DFT results

With PET-MAD-S 1.6 (machine-learned potential), we obtain for Pb2SnSeTe2 in P3m1, no. 156 an E_f of -0.49 eV per atom.
With HSE12, we obtain for a (11-20)-oriented CsRbPtC2 surface in P3m1, no. 156 (slab thickness = 5.5 Å) an electron affinity (EA) of 0.50 eV.
With vdW-DF3-opt1, we obtain for a (111)-oriented SrTl3 surface in Pm-3m, no. 221 (slab thickness = 16.9 Å) (remark: doubtful: it includes the strain energy of another functional's geometry) a surface energy γ of 0.55 J/m2.
Calculations on Ge3Sn5 in Fmm2 with PBEsol yield an E_f of 0.04 eV per atom.
Calculations on a (100)-cut slab of Ta3Mo (film thickness ~9 Å, {110}-oriented with respect to the parent cubic axes) with HSE06 yield a calculated energy gap of 0.00 eV.
Calculations on a (100)-oriented dicalcium plumbide surface in Pnma, no. 62 (slab thickness = 11.0 Å) with PET-OMat-S+D3(BJ) (machine-learned potential) yield a surface energy γ of 0.77 J/m2.
Calculations on HfZr3S8 in P2/m, no. 10 with HSE06+D3(BJ) (remark: doubtful: it includes the strain energy of another functional's geometry) yield an E_f of -1.86 eV per atom.
Calculations on copper on the gold site (site 1 of 4) in Au4In3Sn3 in P3m1, no. 156 (1 of 12 replaced) with r2SCAN yield a length of lattice vector a of 4.513 Å, a c lattice constant of 13.23 Å, an average of the 8 shortest interatomic distances from the doping site of 2.745 Å and a per-atom volume change ΔV/V_0 of -1.306 %.
With r2SCAN+D4+SOC, we obtain for a neutral interstitial lithium atom in Sr2BeP2 in Cmc21, no. 36 (30-atom supercell, referenced to the pure elements) (remark: doubtful: it includes the strain energy of another functional's geometry) an E_f of 0.14 eV.
With r2SCAN+rVV10, we obtain for iron on the vanadium site (10-fold site) in SrV3O7 in Pmmn, no. 59 (1 of 12 replaced) a substitution energy E_sub of 3.99 eV.
Calculations on a neutral niobium vacancy in TaNb2Co9 in P4/mmm, no. 123 (48-atom supercell, referenced to the pure elements) with r2SCAN (remark: doubtful) yield an E_f of 1.38 eV.
Calculations on Co2AgAl in P3m1 with EAM (force field) yield a bulk modulus B of 130 GPa.
With HSE06, we obtain for strontium on the bismuth site in Bi2Si3O9 in P63/m, no. 176 (1 of 4 replaced) a calculated max. energy gap near E_F of 3.840 eV, a calculated energy separation between the highest filled and lowest empty states of 1.077 eV, a net magnetic moment of the simulation cell (spin only) of 1 Bohr magnetons and a largest on-site spin moment of 0.163 Bohr magnetons.
With PBEsol, we obtain for SrPtO3 in Cmcm, no. 63 (remark: doubtful) a hole conductivity effective mass (directional harmonic mean) of 1.746 mₑ.
With r2SCAN, we obtain for a neutral indium vacancy in Zr2TiIn in P4/mmm, no. 123 (supercell of 32 atoms) an average nearest-neighbor outward relaxation at the defect site of -0.007 Å and a largest host-atom relaxation distance of 0.060 Å.
With PET-OMAD-S (machine-learned potential), we obtain for zinc on the tin site in SrSn2 in P-3m1, no. 164 (1 of 18 replaced) a substitution energy E_sub of 0.42 eV.
With MS-B86bl, we obtain for the (100) surface of MgPtGa3 in I4mm (5.7 Å film) (remark: doubtful) a near-Fermi-level density of states (DOS, window half-width ≈ 0.2 eV) of 0.506 states/eV per atom.
With r2SCAN, we obtain for the (010) surface of Y2Cu2Ga in C2/c (10.8 Å film) a near-Fermi-level density of states (DOS, window half-width ≈ 0.2 eV) of 0.722 states/eV per atom.
Calculations on a (110)-oriented Fe3Pt2Ni surface in P4/mmm, no. 123 (slab thickness = 3.7 Å) with HISS (remark: doubtful: it includes the strain energy of another functional's geometry) yield a surface energy γ of 1.85 J/m2.
With HSE06, we obtain for a neutral S vacancy (next to 1 Cr and 2 Ta) in Ta2CrS6 in C2/m (36-atom cell) a near-Fermi-level density of states (DOS, window half-width ≈ 0.4 eV) of 0.106 states/eV per atom, a spin polarisation of the electronic states near the Fermi level of -74.97 %, a net magnetic moment of the simulation cell (spin only) of 8.002 Bohr magnetons and a largest on-site spin moment of 2.871 Bohr magnetons.
With PBEsol, we obtain for Na4MoN2O2 in P-1 a volume per atom of 15.0 A^3/atom.
With AM05, we obtain for cadmium on the calcium site in Ba2CaBiO6 in R-3, no. 148 (1 of 4 replaced) a near-Fermi-level density of states (DOS, window half-width ≈ 0.4 eV) of 0.828 states/eV per atom.
With HSE06+D3(BJ), we obtain for an ultrathin sheet of RhTeCl in C2/m, no. 12 (3-layer) (remark: doubtful) a CBM effective mass of 0.70 mₑ.
Calculations on Sc8P2TeSeS4 in C2/m, no. 12 with PET-MAD-S 1.6 (machine-learned potential) yield an E_f of -1.86 eV per atom.